Calculated properties

tetragonal ordered GaP0.2As0.8 [I-4, No. 82], under biaxial strain of -1.5% in the (001) plane by GFN1-xTB (tight binding) => strain energy Es 3.066 meV atom⁻¹, avg. in-plane stress (+ = tension) -1.410 GPa
BiGe2SbSe5 [P3m1] by rev-vdW-DF2 (remark: doubtful: the gap is so narrow that the bands may be inverted) => mh* (harmonic average over directions) 0.135 m_e